| formula | symmetry | case | method | result |
|---|---|---|---|---|
| cubic CsSrIrH6 | F-43m | - | PET-OMat-S+D3(BJ) (machine-learned potential) | Hill-averaged shear modulus G_H 7.55 GPa; E_Hill 20.99 GPa; C11 53.31 GPa; C12 21.18 GPa; C44 4.31 GPa; Poisson's ratio (Hill) 0.390 |
| rhombohedral Ba2AgN | R3m | - | PBEsol | C13 22.28 GPa; C33 68.16 GPa; C44 18.11 GPa; Poisson's ratio (Hill) 0.322; longitudinal sound velocity v_l (polycrystalline) 2.983 km/s; v_t (polycrystal) 1.530 km/s |
| rhombohedral Cd4ZnSe2Te3 | R3m | - | PET-MAD-S 1.6+D3(BJ) (machine-learned potential) | formation energy from the elements -0.62 eV per atom |
| trigonal MgZn5S2Te4 | P3m1 | - | r2SCANh | computed electronic band gap 1.51 eV |
| full-Heusler VFe2Si | - | under 7.5 GPa | r2SCAN+rVV10 | DOS within ~0.2 eV of E_F 0.788 states/eV per atom; Fermi-surface average of v_F 1.678 10⁵ m/s; DOS spin polarization near E_F 88.47 %; maximum local spin moment 0.628 μB |
| tetragonal BaFeRhP2 | I-4m2 | - | r²SCAN | DOS within ~0.2 eV of E_F 0.364 states/eV per atom |
| trigonal La2Ag2SiGa | P3m1 | - | BEEF-vdW | volume per atom 24.7 Å3/atom |
| hexagonal MgCN2 | P63/mmc | under uniaxial strain of -2.4% in the [1-100] direction | HSE06 | volume per atom 10.7 Å3/atom |
| orthorhombic Y2RuNiZn | Imm2 | (001) plane strained biaxially by +1% | r2SCAN+rVV10 | volume per atom 19.0 Å3/atom |
| rhombohedral ZnHgSi2O6 | R3 | - | PBEsol | elastic Debye temperature θ_D 638.0 K |
| tetragonal AlZrIn6 | P4/mmm | - | r²SCAN | crystal density 7.323 g/cc; mean nearest-neighbor separation 3.144 Å; unit-cell parameter a 6.511 Å; unit cell dimension c 4.317 Å; ⟨d⟩ from the Al site to its 12 NNs 3.173 Å |
| orthorhombic Ga3BP3Sb | Amm2 | - | PET-MAD-S 1.6 (machine-learned potential) | Hill-averaged shear modulus G_H 56.51 GPa; E_Hill 138.3 GPa; Poisson's ratio (Hill) 0.224; empirically estimated Vickers hardness 8.534 GPa; longitudinal sound velocity v_l (polycrystalline) 5.882 km/s; v_t (polycrystal) 3.508 km/s |